amorphous phase of InGaZnO₄ (3 K/ps quench), O atom (bonded to 2 In and 1 Ga at 1.84 to 2.19 Å), pristine, quenched model 4 by LAK on r²SCAN geometries (remark: such values missed their lab check; a learned potential made the glass) => oxygen-17 quadrupolar coupling C_Q 3.97 MHz